BiZr31O64 [Cm] was studied in r2SCAN meta-GGA, where its formation energy per atom equals -3.63 eV/atom.

ordered In2Se1.5S1.5 [P3m1, trigonal] was studied in r²SCAN+rVV10, where its formation energy per atom equals -0.71 eV/atom.

PbO2 [Pm, monoclinic] was studied in r2SCAN meta-GGA, where its formation energy per atom equals -0.89 eV/atom. In experiments on PbO2 (plattnerite, P42/mnm), the formation enthalpy is -277.4 kJ/mol (298.15 K).

Th2FeIr5B2 [P4/mbm] was studied in r2SCAN meta-GGA, where its formation energy per atom equals -0.56 eV/atom.

Ni15Au6Si [P3, trigonal] was studied in r2SCAN meta-GGA, where its formation energy per atom equals 0.01 eV/atom.

Within r²SCAN+U+rVV10, MnInReO7 [P-3] is found to have a formation energy per atom of -1.84 eV/atom.

Ti10O19 [C2/m, monoclinic] was studied in DFT (PBEsol), where its formation energy per atom equals -3.10 eV/atom. Experimentally, Ti10O19 (phase not stated) has a formation enthalpy of -8967.7 kJ/mol (298 K).

Within r2SCAN meta-GGA, Y4NiAu3Pb4 [P-43m] is found to have a formation energy per atom of -0.75 eV/atom.

SrRu4O12 [P2/m] was studied in r2SCAN meta-GGA, where its formation energy per atom equals -1.21 eV/atom.

Within r2SCAN meta-GGA, Hf3Os2Bi [P4/mmm, tetragonal] is found to have a formation energy per atom of -0.46 eV/atom.

Tl2ThI6 [C2/c, monoclinic] was studied in r²SCAN+rVV10, where its formation energy per atom equals -1.10 eV/atom.

Within r2SCAN meta-GGA, W4Co4B3C [Pm, monoclinic] is found to have a formation energy per atom of -0.21 eV/atom.